Calculated properties

crystal & space group & system & functional & remark & result \\
\hline
Ba2WO3F4 & Cc & Ba-site vacancy, Wyck. 4a, frac. coords. 0 0.12 0 & r2SCAN with HSE06 band edges & - & free-to-bound emission linewidth at 300 K (electron capture in charge state -1) 0.82 eV \\
(10-14)-oriented MgPdO3 surface & R3c & terminated by a half-occupied layer of O, with O and Mg beneath, from the bulk band edges & HSE06 & - & electron affinity 5.90 eV \\
SrSn3 & R-3m & dilute Cu dopant & r2SCAN & it replaces Sn & ΔH_sol at saturation 0.70 eV; misfit volume ΔV -3.3 Å³ per solute atom \\
CuAlBr4 & P-42c & self-trapped hole polaron & r2SCAN+rVV10 & - & polaron self-trapping energy 0.04 eV \\